compound; system; functional; remark; result
amorphous Ga-Zn-O with Ga:Zn = 5:1; "Ga atom (bonded to 4 O; 3.39 Å from the defect) at interstitial H (charge -1; as H on metal; nearest metals Ga at 1.5 Å, Ga at 2.7 Å, Ga at 2.8 Å, Ga at 3.2 Å and Zn at 3.4 Å)"; r²SCAN; "not checked against measurements; a learned potential made the glass; usually not the lowest form at this charge; without the cell's charged background, about 0.2 eV higher per unit of positive charge; with the core hole its sign may differ"; "initial-state Ga 1s core-level shift (CLS) from the mean Ga binding energy in the defect-free film 0.23 eV; defect-induced initial-state shift in the Ga 1s binding energy of the same atom 0.40 eV"
amorphous Ga-Zn-O with Ga:Zn = 2:1; "Ga atom (bonded to 5 O; 3.17 Å from the defect) at interstitial H (charge +1; as a hydroxyl; nearest metals Ga at 2.3 Å, Zn at 2.5 Å, Zn at 2.5 Å, Ga at 2.9 Å and Ga at 3.1 Å)"; r²SCAN; "not checked against measurements; a learned potential made the glass; without the cell's charged background, about 0.2 eV higher per unit of positive charge; with the core hole its sign may differ"; "initial-state Ga 1s core-level shift (CLS) from the mean Ga binding energy in the defect-free film -0.05 eV; defect-induced initial-state shift in the Ga 1s binding energy of the same atom 0.20 eV"
a-InGaZnO (In:Ga:Zn = 1:4:1); "Ga atom (neighbours O at 1.86, 1.96, 2.01 and 2.03 Å; H at 1.57 Å; nearest metal Ga at 2.90 Å; 1.57 Å from the defect) at an O vacancy with one H 2.6 Å away (charge -1; as H on metal; the missing O was bonded to 1 In and 2 Ga; the metals nearest to the vacant site are Ga at 1.4 Å, In at 1.9 Å, Ga at 2.1 Å, Zn at 3.1 Å and Ga at 3.4 Å)"; r²SCAN; "not checked against measurements; a learned potential made the glass; metals trap two of the electrons, and in HSE06 such forms are almost never as stable as charge +1; without the cell's charged background, about 0.2 eV higher per unit of positive charge; with the core hole its sign may differ"; "initial-state Ga 1s core-level shift (CLS) from the mean Ga binding energy in the defect-free film -0.50 eV; defect-induced initial-state shift in the Ga 1s binding energy of the same atom 0.02 eV"
amorphous Ga2O3; "Ga atom (bonded to 4 O; 3.53 Å from the defect) at interstitial H (charge -1; as H on metal; nearest metals Ga at 1.5 Å, Ga at 2.5 Å, Ga at 2.8 Å, Ga at 3.2 Å and Ga at 3.4 Å)"; r²SCAN; "not checked against measurements; a learned potential made the glass; usually not the lowest form at this charge; without the cell's charged background, about 0.2 eV higher per unit of positive charge; with the core hole its sign may differ"; "initial-state Ga 1s core-level shift (CLS) from the mean Ga binding energy in the defect-free film -0.53 eV; defect-induced initial-state shift in the Ga 1s binding energy of the same atom -0.42 eV"
amorphous Ga-Zn-O with Ga:Zn = 1:1; "Ga atom (with a share of the trapped electrons; neighbours O at 1.90, 1.90 and 1.92 Å; nearest metal Zn at 2.34 Å; 1.37 Å from the defect) at an O vacancy (charge 0; the missing O was bonded to 2 Ga and 1 Zn; nearest metals Ga at 1.4 Å, Zn at 1.9 Å, Ga at 2.0 Å, Ga at 3.3 Å and Ga at 3.4 Å)"; r²SCAN; "not checked against measurements; a learned potential made the glass; with the core hole its sign may differ"; "initial-state Ga 1s core-level shift (CLS) from the mean Ga binding energy in the defect-free film -0.48 eV; defect-induced initial-state shift in the Ga 1s binding energy of the same atom -0.14 eV"
InGaZnO₄ (amorphous); "Ga atom (with a share of the trapped electrons; neighbours O at 1.92, 1.93 and 2.00 Å; H at 1.96 Å; nearest metal Ga at 2.49 Å; 1.47 Å from the defect) at an O vacancy holding one H (charge -1; as H on metal; the missing O was bonded to 2 Ga and 1 Zn; nearest metals Ga at 1.5 Å, Ga at 1.5 Å, Zn at 2.0 Å, Zn at 3.8 Å and In at 3.8 Å)"; r²SCAN; "not checked against measurements; a learned potential made the glass; metals trap two of the electrons, and in HSE06 such forms are almost never as stable as charge +1; without the cell's charged background, about 0.2 eV higher per unit of positive charge; with the core hole its sign may differ"; "initial-state Ga 1s core-level shift (CLS) from the mean Ga binding energy in the defect-free film 0.11 eV; defect-induced initial-state shift in the Ga 1s binding energy of the same atom 0.01 eV"
amorphous Ga-Zn-O with Ga:Zn = 1:5; "Ga atom (neighbours O at 1.83, 1.84, 1.84 and 1.89 Å; nearest metal Zn at 2.92 Å), quenched structure 4, no defects"; r²SCAN; "not checked against measurements; a learned potential made the glass"; initial-state Ga 1s core-level shift (CLS) from the mean Ga binding energy in the defect-free film -0.04 eV
amorphous Ga-Zn-O with Ga:Zn = 1:2; "Ga atom (bonded to 5 O; 2.62 Å from the defect) at interstitial H (charge +1; as a hydroxyl; nearest metals Zn at 2.3 Å, Zn at 2.5 Å, Ga at 2.6 Å, Zn at 2.8 Å and Ga at 2.9 Å)"; r²SCAN; "not checked against measurements; a learned potential made the glass; includes a lasting rearrangement of the glass; without the cell's charged background, about 0.2 eV higher per unit of positive charge; with the core hole its sign may differ"; "initial-state Ga 1s core-level shift (CLS) from the mean Ga binding energy in the defect-free film -0.35 eV; defect-induced initial-state shift in the Ga 1s binding energy of the same atom 0.00 eV"
amorphous In-Ga-O with In:Ga = 1:1; "Ga atom (bonded to 5 O; 3.33 Å from the defect) at interstitial H (charge -1; as H on metal; nearest metals In at 1.8 Å, In at 2.2 Å, In at 2.5 Å, Ga at 3.0 Å and Ga at 3.2 Å)"; r²SCAN; "not checked against measurements; a learned potential made the glass; usually not the lowest form at this charge; without the cell's charged background, about 0.2 eV higher per unit of positive charge; with the core hole its sign may differ"; "initial-state Ga 1s core-level shift (CLS) from the mean Ga binding energy in the defect-free film -0.07 eV; defect-induced initial-state shift in the Ga 1s binding energy of the same atom -0.05 eV"
a-InGaZnO (In:Ga:Zn = 3:2:1); "Ga atom (bonded to 4 O; 3.71 Å from the defect) at interstitial H (charge +1; as a hydroxyl; nearest metals Zn at 2.4 Å, In at 2.6 Å, Zn at 2.8 Å, Ga at 3.2 Å and Ga at 3.4 Å)"; r²SCAN; "not checked against measurements; a learned potential made the glass; without the cell's charged background, about 0.2 eV higher per unit of positive charge; with the core hole its sign may differ"; "initial-state Ga 1s core-level shift (CLS) from the mean Ga binding energy in the defect-free film 0.49 eV; defect-induced initial-state shift in the Ga 1s binding energy of the same atom 0.01 eV"
amorphous In-Ga-O with In:Ga = 1:2; "Ga atom (bonded to 5 O; to 4 O without the defect; 3.94 Å from the defect) at an O vacancy holding one H (charge +1; as H on metal; the missing O was bonded to 2 In and 2 Ga; nearest metals Ga at 1.9 Å, In at 2.1 Å, In at 2.3 Å, Ga at 2.5 Å and Ga at 3.7 Å)"; r²SCAN; "not checked against measurements; a learned potential made the glass; the structure isn't a minimum in HSE06; without the cell's charged background, about 0.2 eV higher per unit of positive charge; with the core hole its sign may differ"; "initial-state Ga 1s core-level shift (CLS) from the mean Ga binding energy in the defect-free film 0.11 eV; defect-induced initial-state shift in the Ga 1s binding energy of the same atom -0.07 eV"
amorphous In-Ga-O with In:Ga = 1:5; "Ga atom (bonded to 4 O; 3.64 Å from the defect) at an O vacancy holding one H (charge +1; as H on metal; the missing O was bonded to 1 In and 2 Ga; nearest metals Ga at 1.6 Å, Ga at 2.0 Å, In at 2.5 Å, Ga at 3.3 Å and Ga at 3.6 Å)"; r²SCAN; "not checked against measurements; a learned potential made the glass; without the cell's charged background, about 0.2 eV higher per unit of positive charge; with the core hole its sign may differ"; "initial-state Ga 1s core-level shift (CLS) from the mean Ga binding energy in the defect-free film 0.09 eV; defect-induced initial-state shift in the Ga 1s binding energy of the same atom 0.38 eV"
a-InGaZnO (In:Ga:Zn = 2:3:1); "Ga atom (bonded to 4 O; 3.95 Å from the defect) at interstitial H (charge -1; as H on metal; nearest metals Zn at 1.6 Å, Ga at 1.7 Å, Ga at 3.2 Å, Ga at 3.5 Å and Zn at 3.6 Å)"; r²SCAN; "not checked against measurements; a learned potential made the glass; usually not the lowest form at this charge; without the cell's charged background, about 0.2 eV higher per unit of positive charge; with the core hole its sign may differ"; "initial-state Ga 1s core-level shift (CLS) from the mean Ga binding energy in the defect-free film -0.59 eV; defect-induced initial-state shift in the Ga 1s binding energy of the same atom 0.08 eV"
amorphous In-Ga-O with In:Ga = 2:1; "Ga atom (bonded to 4 O; 2.69 Å from the defect) at interstitial H (charge +1; as a hydroxyl; nearest metals Ga at 2.4 Å, In at 2.6 Å, Ga at 2.7 Å, In at 2.7 Å and Ga at 2.8 Å)"; r²SCAN; "not checked against measurements; a learned potential made the glass; without the cell's charged background, about 0.2 eV higher per unit of positive charge; with the core hole its sign may differ"; "initial-state Ga 1s core-level shift (CLS) from the mean Ga binding energy in the defect-free film -0.03 eV; defect-induced initial-state shift in the Ga 1s binding energy of the same atom 0.21 eV"
a-InGaZnO (In:Ga:Zn = 1:3:6); "Ga atom (with a share of the trapped electrons; neighbours O at 1.88, 1.90 and 1.94 Å; nearest metal Zn at 2.53 Å; 1.61 Å from the defect) at an O vacancy (charge 0; the missing O was bonded to 1 Ga and 3 Zn; nearest metals Ga at 1.6 Å, Zn at 1.6 Å, Zn at 2.1 Å, Zn at 2.4 Å and Ga at 3.4 Å)"; r²SCAN; "not checked against measurements; a learned potential made the glass; with the core hole its sign may differ"; "initial-state Ga 1s core-level shift (CLS) from the mean Ga binding energy in the defect-free film 0.03 eV; defect-induced initial-state shift in the Ga 1s binding energy of the same atom -0.06 eV"